Formula  Space group  Method  Result
elpasolite Cs$_{2}$NaScCl$_{6}$  -  DFT (LDA)  theoretical band gap E$_{g}$ 3.88 eV
H$_{3}$S$_{2}$  P1, no. 1  HSE06+D3(BJ)  mean atomic volume 15.0 Å^3/atom
TiTa$_{4}$Fe$_{5}$  P4/mmm, no. 123  PBEsol+SOC  D(E) averaged from about 0.2 eV below to about 0.2 eV above E$_{F}$ 0.952 states/eV per atom; largest on-site spin moment 1.139 μ_B; largest magnitude of the atomic orbital moment μ$_{L}$ 0.043 μ_B
Ga$_{2}$AlNP$_{2}$  P3m1, no. 156  DFT-PBEsol  enthalpy of formation -0.33 eV/atom